Calculated properties

HSE06-D3(BJ)//r2SCAN+rVV10 with a ωB97M-V cluster correction predicts that the etch step (*N)2(*NH)SiH + HCl(g) → (*N)2(*NH)SiCl + H2(g) (HCl replacing H) on (0001) face of beta-Si3N4 carrying 6.0 NH2 and 6.0 NH groups per square nanometer (cell area 1.50 nm²) (remark: r2SCAN+rVV10 missed its lab check on barriers; a higher saddle may lie on the way) has a transition-state energy (relative to the separated reactants) of 0.95 eV and a reverse barrier (from the adsorbed products) of 2.04 eV.